{"formula": "reaction Ru(acac)(CO)2* → Ru(acac)(CO)* + CO* on Ru(10-15)", "case": "acac: acetylacetonate", "xc": "harmonic transition-state theory on RPBE//rev-vdW-DF2", "remark": "the barrier may be too low, as DFT didn't follow the whole path", "log10 k_fwd (s⁻¹) at 200 °C": 4.4, "log10 k_fwd (s⁻¹) at 300 °C": 5.6, "log10 k_fwd (s⁻¹) at 400 °C": 6.4, "log10 of the reverse reaction rate per site in s⁻¹ at unit coverages and 300 °C": 3.8}
{"formula": "the reaction Al(CH3CH(CH2)CH3)2* + TaCl5* → Al(CH3CH(CH2)CH3)2Cl* + TaCl4* on Al-terminated Al3Ta(110)", "xc": "harmonic transition-state theory on optB88-vdW//rev-vdW-DF2", "remark": "the same calculation in rev-vdW-DF2 missed its lab check on barriers; a lower minimum lies just before the saddle", "200 °C forward rate constant per site at unit coverages, log10(k/s⁻¹)": 11.1, "300 °C forward rate constant per site at unit coverages, log10(k/s⁻¹)": 11.3, "400 °C forward rate constant per site at unit coverages, log10(k/s⁻¹)": 11.4}
{"formula": "reaction Mo(CH2CHCH2)Cp(CO)2* → MoCp(CO)2* + CH2CHCH2* on Mo(110) precovered with 1.1 (Cp) per nm²", "case": "1.75 nm² surface supercell", "xc": "harmonic transition-state theory on rev-vdW-DF2", "remark": "this method missed its lab check on clean surfaces' barriers; it may split as it lands; the saddle has no imaginary mode on a rigid slab; may be too fast, as any rise to the separated fragments isn't counted", "log10 k_fwd (s⁻¹) at 200 °C": 11.7, "log10 k_fwd (s⁻¹) at 300 °C": 11.9, "log10 k_fwd (s⁻¹) at 400 °C": 12.0}
{"formula": "reaction of adsorbed SiI with adsorbed H to give adsorbed HI and adsorbed Si on the (111) surface of NiSi terminated by both Ni and Si", "xc": "harmonic transition-state theory on rev-vdW-DF2", "remark": "this method missed its lab check on barriers", "200 °C forward rate constant per site at unit coverages, log10(k/s⁻¹)": -3.5, "300 °C forward rate constant per site at unit coverages, log10(k/s⁻¹)": -0.6, "400 °C forward rate constant per site at unit coverages, log10(k/s⁻¹)": 1.4, "log10 of the reverse reaction rate per site in s⁻¹ at unit coverages and 300 °C": 11.5}
{"formula": "Al(C2H5)3* + IrCl(CO)3* → Al(C2H5)3Cl* + Ir(CO)3* on IrAl(110) (Al/Ir termination)", "xc": "harmonic transition-state theory on r2SCAN+rVV10//rev-vdW-DF2", "remark": "the same calculation in rev-vdW-DF2 missed its lab check on barriers; a bond is so stretched that an adsorbate may be little more than its pieces; the barrier may be far too high, as the path may not begin at the reactant's lowest pose; no saddle was found on the path", "200 °C forward rate constant per site at unit coverages, log10(k/s⁻¹)": 8.5, "300 °C forward rate constant per site at unit coverages, log10(k/s⁻¹)": 9.3, "400 °C forward rate constant per site at unit coverages, log10(k/s⁻¹)": 9.9, "log10 of the reverse reaction rate per site in s⁻¹ at unit coverages and 300 °C": 6.4}
{"formula": "elementary step BH2Cl* + * → BHCl* + H* on Cu(111)", "xc": "harmonic transition-state theory on r2SCAN+rVV10//rev-vdW-DF2", "remark": "the same calculation in rev-vdW-DF2 missed its lab check on barriers", "log10 k_fwd (s⁻¹) at 200 °C": 7.8, "log10 k_fwd (s⁻¹) at 300 °C": 8.8, "log10 k_fwd (s⁻¹) at 400 °C": 9.5, "log10 of the reverse reaction rate per site in s⁻¹ at unit coverages and 300 °C": 10.6, "reactive sticking coefficient at 300 °C (log10)": 0.0}
{"formula": "reaction Ti(CH3)* → Ti* + CH3* on Al-terminated γ-TiAl(110)", "xc": "harmonic transition-state theory on RPBE//rev-vdW-DF2", "remark": "may include the slab's own magnetism", "log10 k_fwd (s⁻¹) at 200 °C": 4.4, "log10 k_fwd (s⁻¹) at 300 °C": 6.0, "log10 k_fwd (s⁻¹) at 400 °C": 7.2}
{"formula": "SiHCl2* dissociation to SiCl2* and H* on Mo/Si-terminated t-MoSi2(110)", "xc": "harmonic transition-state theory on RPBE//rev-vdW-DF2", "log10 k_fwd (s⁻¹) at 200 °C": 13.0, "log10 k_fwd (s⁻¹) at 300 °C": 13.1, "log10 k_fwd (s⁻¹) at 400 °C": 13.1, "log10 of the reverse reaction rate per site in s⁻¹ at unit coverages and 300 °C": 11.0}
{"formula": "formation of CH* and C2* from CHCC* on the Si-terminated (111) face of CoSi2 precoated with silicon at 16.1 at./nm²", "case": "1.12 nm² surface supercell", "xc": "harmonic transition-state theory on rev-vdW-DF2", "remark": "this method missed its lab check on clean surfaces' barriers; the barrier may be too high, as the path starts above the reactants' lowest state; the surface itself rearranges", "log10 k_fwd (s⁻¹) at 200 °C": -12.6, "log10 k_fwd (s⁻¹) at 300 °C": -8.2, "log10 k_fwd (s⁻¹) at 400 °C": -5.1}
{"formula": "reaction hfac* + O* → CF3C(O)CC(CF3)O* + OH* on Rh(211)", "case": "hfac: hexafluoroacetylacetonate", "xc": "harmonic transition-state theory on rev-vdW-DF2", "remark": "this method missed its lab check on barriers; the barrier may be too low, as DFT didn't follow the whole path", "200 °C forward rate constant per site at unit coverages, log10(k/s⁻¹)": 0.4, "300 °C forward rate constant per site at unit coverages, log10(k/s⁻¹)": 2.7, "400 °C forward rate constant per site at unit coverages, log10(k/s⁻¹)": 4.4, "log10 of the reverse reaction rate per site in s⁻¹ at unit coverages and 300 °C": 4.2}
{"formula": "dissociation of adsorbed SiF2CH3 into adsorbed CH3 and SiF2 on the Si-terminated C54 TiSi2(111) surface", "xc": "harmonic transition-state theory on r2SCAN+rVV10//rev-vdW-DF2", "remark": "the same calculation in rev-vdW-DF2 missed its lab check on barriers", "log10 k_fwd (s⁻¹) at 200 °C": 4.2, "log10 k_fwd (s⁻¹) at 300 °C": 5.6, "log10 k_fwd (s⁻¹) at 400 °C": 6.6, "log10 of the reverse reaction rate per site in s⁻¹ at unit coverages and 300 °C": 8.6}
{"formula": "step in which adsorbed AlH(CH3)2F and adsorbed RuF4 react to give adsorbed Ru(CH3)F4 and adsorbed AlH(CH3)F on Al-terminated RuAl(100)", "xc": "harmonic transition-state theory on r2SCAN+rVV10//rev-vdW-DF2", "remark": "the same calculation in rev-vdW-DF2 missed its lab check on barriers; the barrier may be too low, as DFT didn't follow the whole path", "200 °C forward rate constant per site at unit coverages, log10(k/s⁻¹)": -4.1, "300 °C forward rate constant per site at unit coverages, log10(k/s⁻¹)": -1.1, "400 °C forward rate constant per site at unit coverages, log10(k/s⁻¹)": 0.9, "log10 of the reverse reaction rate per site in s⁻¹ at unit coverages and 300 °C": 1.8}
{"formula": "dissociation of adsorbed AlClF2 into adsorbed AlClF and F on the Al/Co-terminated CoAl(110) surface", "xc": "harmonic transition-state theory on RPBE//rev-vdW-DF2", "log10 k_fwd (s⁻¹) at 200 °C": 5.6, "log10 k_fwd (s⁻¹) at 300 °C": 6.9, "log10 k_fwd (s⁻¹) at 400 °C": 7.8, "log10 of the reverse reaction rate per site in s⁻¹ at unit coverages and 300 °C": 11.5, "reactive sticking coefficient at 300 °C (log10)": -0.6}
{"formula": "the reaction MoO(NH3)Cl2* → MoO(HCl)(NH2)Cl* on Mo/N-terminated β-Mo2N(001)", "xc": "harmonic transition-state theory on rev-vdW-DF2", "remark": "this method missed its lab check on barriers; only an estimate, as no saddle converged", "log10 k_fwd (s⁻¹) at 200 °C": -6.6, "log10 k_fwd (s⁻¹) at 300 °C": -3.2, "log10 k_fwd (s⁻¹) at 400 °C": -0.8, "log₁₀ of the backward rate constant k_b (s⁻¹) at 300 °C": 8.2}
{"formula": "SiF3I* → SiF2I* + F* step on ruthenium/silicon-terminated CsCl-type RuSi(110)", "xc": "harmonic transition-state theory on optB88-vdW//rev-vdW-DF2", "remark": "the same calculation in rev-vdW-DF2 missed its lab check on barriers; only an estimate, as no saddle converged", "log10 k_fwd (s⁻¹) at 200 °C": 1.2, "log10 k_fwd (s⁻¹) at 300 °C": 3.1, "log10 k_fwd (s⁻¹) at 400 °C": 4.4, "log10 of the reverse reaction rate per site in s⁻¹ at unit coverages and 300 °C": -4.3, "reactive sticking coefficient at 300 °C (log10)": -8.6}
{"formula": "elementary step cyclo[CH(SiI3)CHCHCHCH]_ads → Cp_ads + SiI3_ads at the silicon-terminated NbSi2(10-12) surface", "xc": "harmonic transition-state theory on rev-vdW-DF2", "remark": "this method missed its lab check on barriers", "log10 k_fwd (s⁻¹) at 200 °C": 6.1, "log10 k_fwd (s⁻¹) at 300 °C": 7.6, "log10 k_fwd (s⁻¹) at 400 °C": 8.6, "log10 of the reverse reaction rate per site in s⁻¹ at unit coverages and 300 °C": -0.5, "reactive sticking coefficient at 300 °C (log10)": 0.0}
{"formula": "scission of SiI3CH2CHCH2* into SiI2CH2CHCH2* and I* on the (011) face of IrSi terminated by Si (axes b < a < c)", "xc": "harmonic transition-state theory on optB88-vdW//rev-vdW-DF2", "remark": "the same calculation in rev-vdW-DF2 missed its lab check on barriers", "log10 k_fwd (s⁻¹) at 200 °C": 7.4, "log10 k_fwd (s⁻¹) at 300 °C": 8.4, "log10 k_fwd (s⁻¹) at 400 °C": 9.1, "log10 of the reverse reaction rate per site in s⁻¹ at unit coverages and 300 °C": -8.2, "reactive sticking coefficient at 300 °C (log10)": -0.1}
{"formula": "elementary step NHN* + * → NH* + N* on W(110)", "xc": "harmonic transition-state theory on RPBE//rev-vdW-DF2", "log10 k_fwd (s⁻¹) at 200 °C": 11.7, "log10 k_fwd (s⁻¹) at 300 °C": 12.0, "log10 k_fwd (s⁻¹) at 400 °C": 12.2, "log10 of the reverse reaction rate per site in s⁻¹ at unit coverages and 300 °C": -8.5}
{"formula": "elementary step CH3CH2I* + * → CH2CH2I* + H* on Ir(111)", "xc": "harmonic transition-state theory on RPBE//rev-vdW-DF2", "remark": "further bonds break past the saddle", "log10 k_fwd (s⁻¹) at 200 °C": 10.6, "log10 k_fwd (s⁻¹) at 300 °C": 11.0, "log10 k_fwd (s⁻¹) at 400 °C": 11.3, "log10 of the reverse reaction rate per site in s⁻¹ at unit coverages and 300 °C": 12.1, "reactive sticking coefficient at 300 °C (log10)": -4.3}
{"formula": "SiCl(ads) → Cl(ads) + Si(ads) on PtSi(011) (Si termination, cell axes b < a < c)", "xc": "harmonic transition-state theory on r2SCAN+rVV10//rev-vdW-DF2", "remark": "the same calculation in rev-vdW-DF2 missed its lab check on barriers", "log10 k_fwd (s⁻¹) at 200 °C": 8.0, "log10 k_fwd (s⁻¹) at 300 °C": 8.8, "log10 k_fwd (s⁻¹) at 400 °C": 9.3, "log10 of the reverse reaction rate per site in s⁻¹ at unit coverages and 300 °C": 4.4}
{"formula": "the reaction SiCl* + H* → HCl* + Si* on Co/Si-terminated CoSi(100)", "xc": "harmonic transition-state theory on rev-vdW-DF2", "remark": "this method missed its lab check on barriers", "200 °C forward rate constant per site at unit coverages, log10(k/s⁻¹)": 2.7, "300 °C forward rate constant per site at unit coverages, log10(k/s⁻¹)": 4.5, "400 °C forward rate constant per site at unit coverages, log10(k/s⁻¹)": 5.8, "log10 of the reverse reaction rate per site in s⁻¹ at unit coverages and 300 °C": 12.1}
{"formula": "reaction Rh(CH3C(O)CC(CH3)O)(acac)* → Rh(acac)* + CH3C(O)CC(CH3)O* on Al/Rh-terminated RhAl(110)", "case": "acac: acetylacetonate", "xc": "harmonic transition-state theory on rev-vdW-DF2", "remark": "this method missed its lab check on barriers; the barrier may be too low, as DFT didn't follow the whole path", "log10 k_fwd (s⁻¹) at 200 °C": 7.8, "log10 k_fwd (s⁻¹) at 300 °C": 8.8, "log10 k_fwd (s⁻¹) at 400 °C": 9.5, "log10 of the reverse reaction rate per site in s⁻¹ at unit coverages and 300 °C": 5.5}
{"formula": "the reaction CHCHCCHCHC* → CHCCHCHC* + CH* on Ni(111)", "xc": "harmonic transition-state theory on optB88-vdW//rev-vdW-DF2", "remark": "the same calculation in rev-vdW-DF2 missed its lab check on barriers; the barrier may be too low, as DFT didn't follow the whole path", "log10 k_fwd (s⁻¹) at 200 °C": 4.9, "log10 k_fwd (s⁻¹) at 300 °C": 6.4, "log10 k_fwd (s⁻¹) at 400 °C": 7.5, "log10 of the reverse reaction rate per site in s⁻¹ at unit coverages and 300 °C": 3.9}
{"formula": "dissociation of adsorbed CH3CHC into adsorbed CH2CHC and an adsorbed H atom on Ni-terminated δ-Ni2Si(100) (axes b < a < c)", "xc": "harmonic transition-state theory on optB88-vdW//rev-vdW-DF2", "remark": "the same calculation in rev-vdW-DF2 missed its lab check on barriers", "log10 k_fwd (s⁻¹) at 200 °C": 2.6, "log10 k_fwd (s⁻¹) at 300 °C": 4.3, "log10 k_fwd (s⁻¹) at 400 °C": 5.5, "log10 of the reverse reaction rate per site in s⁻¹ at unit coverages and 300 °C": 6.8}
{"formula": "the reaction cyclo[C(CHC)CHCHCHCH]* → CHCHC(CHC)CHCH* on Co(0001)", "xc": "harmonic transition-state theory on RPBE//rev-vdW-DF2", "log10 k_fwd (s⁻¹) at 200 °C": 2.7, "log10 k_fwd (s⁻¹) at 300 °C": 4.4, "log10 k_fwd (s⁻¹) at 400 °C": 5.7, "log₁₀ of the backward rate constant k_b (s⁻¹) at 300 °C": 8.9}
{"formula": "Al(N(CH3)2)Br* → Al(N(CH3)2)* + Br* on Al-terminated Al3Ti(110)", "xc": "harmonic transition-state theory on rev-vdW-DF2", "remark": "this method missed its lab check on barriers", "log10 k_fwd (s⁻¹) at 200 °C": 4.4, "log10 k_fwd (s⁻¹) at 300 °C": 6.1, "log10 k_fwd (s⁻¹) at 400 °C": 7.1, "log10 of the reverse reaction rate per site in s⁻¹ at unit coverages and 300 °C": 13.1}
{"formula": "the reaction MoO2Cl2* + Si* → MoO2Cl* + SiCl* on Si-terminated Mo3Si(110)", "xc": "harmonic transition-state theory on optB88-vdW//rev-vdW-DF2", "remark": "the same calculation in rev-vdW-DF2 missed its lab check on barriers; the barrier may be too low, as DFT didn't follow the whole path", "200 °C forward rate constant per site at unit coverages, log10(k/s⁻¹)": 3.7, "300 °C forward rate constant per site at unit coverages, log10(k/s⁻¹)": 5.3, "400 °C forward rate constant per site at unit coverages, log10(k/s⁻¹)": 6.4, "log10 of the reverse reaction rate per site in s⁻¹ at unit coverages and 300 °C": 4.2}
{"formula": "reaction Ta(HN(CH3)2)(N(CH3)2)(NH2)* → Ta(N(CH3)2)(NH2)* + HN(CH3)2* on N-terminated ε-TaN(10-11)", "xc": "harmonic transition-state theory on rev-vdW-DF2", "remark": "this method missed its lab check on barriers", "log10 k_fwd (s⁻¹) at 200 °C": 6.3, "log10 k_fwd (s⁻¹) at 300 °C": 7.7, "log10 k_fwd (s⁻¹) at 400 °C": 8.8, "log10 of the reverse reaction rate per site in s⁻¹ at unit coverages and 300 °C": 1.5}
{"formula": "dissociation of adsorbed CHOH into adsorbed HCO and H on the N/Ti-terminated TiN(100) surface", "xc": "harmonic transition-state theory on optB88-vdW//rev-vdW-DF2", "remark": "the same calculation in rev-vdW-DF2 missed its lab check on barriers", "log10 k_fwd (s⁻¹) at 200 °C": 8.1, "log10 k_fwd (s⁻¹) at 300 °C": 8.9, "log10 k_fwd (s⁻¹) at 400 °C": 9.5, "log10 of the reverse reaction rate per site in s⁻¹ at unit coverages and 300 °C": 6.0}
{"formula": "the reaction CH3CH2CH2C* → CH3CH2CHC* + H* on Si-terminated TiSi(210) (axes b < c < a)", "xc": "harmonic transition-state theory on r2SCAN+rVV10//rev-vdW-DF2", "remark": "the same calculation in rev-vdW-DF2 missed its lab check on barriers", "log10 k_fwd (s⁻¹) at 200 °C": 7.6, "log10 k_fwd (s⁻¹) at 300 °C": 8.6, "log10 k_fwd (s⁻¹) at 400 °C": 9.3, "log10 of the reverse reaction rate per site in s⁻¹ at unit coverages and 300 °C": 10.2}
{"formula": "the reaction AlHF* → AlF* + H* on Al/Ni-terminated NiAl(110)", "xc": "harmonic transition-state theory on rev-vdW-DF2", "remark": "this method missed its lab check on barriers", "log10 k_fwd (s⁻¹) at 200 °C": 12.8, "log10 k_fwd (s⁻¹) at 300 °C": 12.9, "log10 k_fwd (s⁻¹) at 400 °C": 12.9, "log10 of the reverse reaction rate per site in s⁻¹ at unit coverages and 300 °C": 11.2}